DFT results

r²SCAN + T-matrix and Boltzmann transport run on 3C-SiC in F-43m, interstitial Fe, neutral, 2 unpaired electrons (remark: this method missed its lab check; leaves out scattering by the defect's spin or reorientation; may not be converged in the phonon mesh) finished: concentration of defects at which the phonon thermal conductivity at 300 K falls by 10% = 2e+18 cm⁻³, concentration of defects at which the phonon thermal conductivity at 300 K falls by 50% = 4.6e+19 cm⁻³
PBEsol (partly with r²SCAN force constants) + T-matrix and Boltzmann transport run on zinc-blende GaAs in F-43m, C on Ga's site, neutral, 1 unpaired electron (remark: the same calculation in r2SCAN missed its lab check; leaves out scattering by the defect's spin or reorientation; the change in the bonds probably reaches beyond the atoms calculated; from a small supercell, whose images affect the defect strongly) finished: concentration of defects at which the phonon thermal conductivity at 300 K falls by 10% = 2.4e+19 cm⁻³, concentration of defects at which the phonon thermal conductivity at 300 K falls by 50% = 3.7e+20 cm⁻³
HSE06 (partly with r²SCAN force constants) + T-matrix and Boltzmann transport run on wurtzite GaN in P6₃mc, Fe(Ga), uncharged, 5 unpaired electrons per defect, mean over crystal directions (remark: the same calculation in r2SCAN missed its lab check; leaves out scattering by the defect's spin or reorientation) finished: concentration of defects at which the phonon thermal conductivity at 300 K falls by 10% = 1.3e+20 cm⁻³
r²SCAN + T-matrix and Boltzmann transport run on diamond cubic Si in Fd3̄m, Agᵢ, q = +1, no scattering by free electrons or holes (remark: this method missed its lab check on dopants that give free carriers) finished: concentration of defects at which the phonon thermal conductivity at 300 K falls by 10% = 2.2e+18 cm⁻³, concentration of defects at which the phonon thermal conductivity at 300 K falls by 50% = 5.3e+19 cm⁻³
HSE06 (partly with r²SCAN force constants) + T-matrix and Boltzmann transport run on cubic MgO (magnesium oxide) in Fm3̄m, Liᵢ, q = +1, no scattering by free electrons or holes (remark: the same calculation in r2SCAN missed its lab check on dopants that give free carriers; the defect's scattering is probably a little low) finished: concentration of defects at which the phonon thermal conductivity at 300 K falls by 10% = 3.7e+19 cm⁻³, concentration of defects at which the phonon thermal conductivity at 300 K falls by 50% = 5.9e+20 cm⁻³
HSE06 (partly with r²SCAN force constants) + T-matrix and Boltzmann transport run on c-BP, Hf(B), charge state +1, off-center Hf, free-carrier scattering neglected (remark: the same calculation in r2SCAN missed its lab check on dopants that give free carriers; from a small supercell, whose images affect the defect strongly) finished: concentration of defects at which the phonon thermal conductivity at 300 K falls by 10% = 7.6e+17 cm⁻³, concentration of defects at which the phonon thermal conductivity at 300 K falls by 50% = 1.4e+19 cm⁻³
r²SCAN + T-matrix and Boltzmann transport run on zinc-blende InAs, Se(As), q = +1, no scattering by free electrons or holes (remark: this method missed its lab check on dopants that give free carriers; the defect's scattering is probably a little low; the host's gap nearly or wholly closes in this functional) finished: concentration of defects at which the phonon thermal conductivity at 300 K falls by 10% = 6.6e+19 cm⁻³
r²SCAN + T-matrix and Boltzmann transport run on cubic BAs, S(As), q = +1, no scattering by free electrons or holes (remark: this method missed its lab check on dopants that give free carriers) finished: concentration of defects at which the phonon thermal conductivity at 300 K falls by 10% = 1e+18 cm⁻³, concentration of defects at which the phonon thermal conductivity at 300 K falls by 50% = 1.2e+19 cm⁻³
PBEsol (partly with r²SCAN force constants) + T-matrix and Boltzmann transport run on rhombohedral ZnInGaO₄ (zinc indium gallium oxide) in R3m, Er(Zn), ordered structure, charge state +1, phonon-carrier scattering neglected, directionally averaged (remark: the same calculation in r2SCAN missed its lab check on dopants that give free carriers; the defect's scattering is probably a little low; the real, disordered material conducts heat much less well) finished: concentration of defects at which the phonon thermal conductivity at 300 K falls by 10% = 2.1e+19 cm⁻³, concentration of defects at which the phonon thermal conductivity at 300 K falls by 50% = 5.6e+20 cm⁻³
r²SCAN + T-matrix and Boltzmann transport run on β-Ga₂O₃, As(O), 3-coordinated O site shared by two Ga tetrahedra, net charge -1, arsenic shifted off the lattice site, phonon–carrier scattering omitted, orientation-averaged (remark: this method missed its lab check on dopants that give free carriers; the defect's scattering is probably a little low) finished: concentration of defects at which the phonon thermal conductivity at 300 K falls by 10% = 2.5e+19 cm⁻³, concentration of defects at which the phonon thermal conductivity at 300 K falls by 50% = 4.1e+20 cm⁻³
r²SCAN + T-matrix and Boltzmann transport run on α-Al2O3 in R-3c, Cd on Al's site, charge -1, no free-carrier scattering, averaged over directions (remark: this method missed its lab check on dopants that give free carriers; the defect's scattering is probably a little low; may not be converged in the phonon mesh) finished: concentration of defects at which the phonon thermal conductivity at 300 K falls by 10% = 1.8e+19 cm⁻³, concentration of defects at which the phonon thermal conductivity at 300 K falls by 50% = 3.5e+20 cm⁻³
r²SCAN + T-matrix and Boltzmann transport run on w-InN, Sn(In), q = +1, w/o free-carrier scattering, directional avg. (remark: this method missed its lab check on dopants that give free carriers; the defect's scattering is probably a little low) finished: concentration of defects at which the phonon thermal conductivity at 300 K falls by 10% = 4.8e+19 cm⁻³, concentration of defects at which the phonon thermal conductivity at 300 K falls by 50% = 8.1e+20 cm⁻³